Simulation summary

At the DD-PBE0 on HSE06 geometries level, substitutional iridium on the silicon site (IrSi) in 4H-silicon carbide (4H polytype, charge 0, spin 1/2, on the hexagonal site of Si, about Cs symmetry, nucleus: Si with 4 C at 1.86 to 1.88 Å, 3.11 Å from the atom with the most spin, mean of 2 alike) (remark: the isotropic part lacks core polarization) shows an isotropic HFCC of ²⁹Si of -22.0 MHz and an anisotropic part b of the silicon-29 hyperfine interaction (where A∥ = a + 2b) of -1.38 MHz. According to DD-PBE0 on HSE06 geometries, a gold–lithium defect pair (Au_Si–Liᵢ) in silicon (Si) (charge +1, spin 3/2, about C3v symmetry, nucleus: Si with 4 Si at 2.34 to 2.40 Å and 1 Li at 2.45 Å, 4.02 Å from the atom with the most spin, mean of 3 alike) (remark: the ground state is unsure; the isotropic part lacks core polarization) has an isotropic HFCC of ²⁹Si of -1.50 MHz and an anisotropic part b of the silicon-29 hyperfine interaction (where A∥ = a + 2b) of -1.66 MHz. According to r2SCAN on HSE06 geometries, a hafnium–vacancy defect pair (HfSi–VN) in β-silicon nitride in P6₃/m, hexagonal (charge -2, spin 1/2, on the N site with 3 Si at a mean 1.74 Å, about Cs symmetry, nucleus: Si with 4 N at 1.68 to 1.76 Å, 3.06 Å from the atom with the most spin) (remark: the isotropic part lacks core polarization) has an isotropic HFCC of ²⁹Si of -8.30 MHz and an anisotropic part b of the silicon-29 hyperfine interaction (where A∥ = a + 2b) of -2.79 MHz.